DFT results

| Compound | Symmetry | Method | Crystallographic density D$_x$ [g/cm^3] | Average nearest-neighbor distance ⟨d$_{NN}$⟩ [Å] | Unit cell dimension a [Å] | b lattice parameter [Å] | c [Å] | β angle of the conventional unit cell [degrees] |
|---|---|---|---|---|---|---|---|---|
| In3PAsSb | Cm | DFT-PBEsol | 5.426 | 2.610 | 14.45 | 4.354 | 6.154 | 115.2 |